GGA-PBEsol run on Al3SbAs2 (P-3m1), P-3m1 order with 33% unlike pairs finished: V/N = 19.7 Å3/atom
MS-B86bl run on hexagonal Pt₃Mo (P6₃/mmc) finished: E_f = -0.28 eV per atom
r²SCAN run on triclinic Al₄NiTi (P1̄) finished: E_f = -0.35 eV per atom
MEAM (force field) run on orthorhombic Ni₇Co₂Mn₃ (Pmmm), -0.75% axial strain in the [100] direction finished: V/N = 11.3 Å3/atom
GGA-PBEsol run on rhombohedral InCu₂RhSc₄ (R3̄m) finished: V/N = 17.8 Å3/atom
PET-OMat-S (machine-learned potential) run on chalcopyrite AgGaS2 (I-42d), +0.8% biaxial strain in the (110) plane finished: strain energy per atom = 0.891 meV atom⁻¹, average of the two in-plane principal stresses (tension taken as positive) = 0.811 GPa
optPBE-vdW run on tetragonal CrZr₄S₄ (I4/m) finished: V/N = 19.2 Å3/atom
GGA-PBEsol run on tetragonal BiTi₂ (I4/mmm), at a pressure of 8 GPa finished: density of electronic states g(E) within roughly 0.2 eV on either side of the Fermi level = 1.063 states/eV per atom